First-principles data

MACE-MPA-0 (machine-learned potential) run on ordered LiCuP0.25As0.75 (space group Amm2, No. 38) finished: compression modulus = 54 GPa
PET-OMat-S (machine-learned potential) run on La3MnBr3 (space group Pm-3m, No. 221) (remark: not the ground state) finished: compression modulus = 41 GPa